Simulation summary

[r²SCAN] Mg-Ga compound Mg2Ga [No. 63]: ε1 at 633 nm = -36, Im(ε) at 633 nm = 32
[r²SCAN] Cu-Ag compound Cu3Ag [No. 12]: ε1 at 633 nm = -12, Im(ε) at 633 nm = 7.5